With PBEsol ΔSCF on r2SCAN+rVV10 geometries, we obtain for a Cl atom (bonded to Cl; accepting an H bond from N) of intact adsorbed Cl2 on aminated monoclinic HfO2(001), with 3.8 bridging NH2 and 3.8 bridging OH per nm² (coverage 0.95 per nm²) (remark: not checked against measurements; the surface is metastable, as it has a lower form; at best metastable, as a reacted form is lower; a bond of the surface opens) a Cl 2p3/2 binding energy shift relative to Cl bonded to Cl in gas-phase Cl2 of -5.87 eV.
Calculations on the band of the symmetric C-H stretch of CH3 bonded to Si (3 modes per cell) at the reacting site after the step O-H* + SiMe3(NMe2) → O-SiMe3* + HNMe2 on hydroxylated α-quartz SiO2(0001) with 9.7 geminal Si–OH per nm² (cell area 1.4 nm²) with DFT-PBEsol (remark: not checked against measurements; the product may have lower forms) yield an IR intensity per cell with the field normal to the surface of 2.5 km/mol.